According to r2SCAN+rVV10//rev-vdW-DF2, the reaction SiHBr* → SiH* + Br* on Si-terminated Mo3Si(110) (remark: not checked against measurements) has a reaction energy (each species adsorbed separately) of -0.07 eV.
According to r2SCAN+rVV10//rev-vdW-DF2, the H-transfer step from adsorbed CH3N to the Ni(111) surface, CH3N* → CH2N* + H* (remark: not checked against measurements) has a reaction energy (each species adsorbed separately) of -0.01 eV.